DFT results

Crystal & Case & Theory & Remark & Result \\
\hline
clean Cu(110) & ordered monolayer of the carboxylic acid C11H5F17O2 (R-COOH → RCOO* + ½ H2, R = 1H,1H,2H,2H-perfluorodecyl), 3.19 molecules per nm², 2 per cell & rev-vdW-DF2 & - & number of gauche dihedrals in the tail chains 0 per cell; mean molecule–substrate bond count 2.5 per molecule; bond length ⟨r(O_mol–Cu_surf)⟩ 2.01 Å \\
bare (100)-oriented MgO surface & ordered monolayer of the sulfonic acid C12H26O3S (R-SO3H → RSO3* + H*, R = dodecyl, H* on a surface anion), 3.79 molecules per nm², 1 per cell & rev-vdW-DF2 & - & number of gauche dihedrals in the tail chains 0 per cell; mean molecule–substrate bond count 2 per molecule; bond length ⟨r(O_mol–Mg_surf)⟩ 2.08 Å \\
bare RuAl(110) & ordered monolayer of the thiol C8H18S (R-SH → RS* + ½ H2, R = octyl), 3.99 molecules per nm², 1 per cell & rev-vdW-DF2 & r2SCAN+rVV10's magnetism here may be an artefact & number of gauche dihedrals in the tail chains 0 per cell; mean molecule–substrate bond count 2 per molecule; bond length ⟨r(S_mol–Ru_surf)⟩ 2.33 Å \\